According to HSE06, an In dangling bond (backed by two P and one O) with added H near the interface of Al2O3 on In-terminated InP(001) (0.4 Å from interface 1 into the InP, whose upper (001) face is cation-terminated and abuts Al2O3) (remark: one site in one model) has a net spin moment (charge state 0) of 0.00 μB. At the HSE06 level, hydrogen interstitial close to the amorphous ZrO2/amorphous Al2O3 interface (0.6 Å inside a-Al2O3 from interface 1, coordinated by 1 O (q = +1) or 2 Zr (q = -1)) (remark: one site in one model) shows a net spin moment (charge state -1) of 0.00 μB, a length of the H atom's shortest bond, to Zr (charge state -1) of 1.972 Å and an intrinsic atomic orbital (IAO) charge of the H atom (charge state -1) of -0.25 e.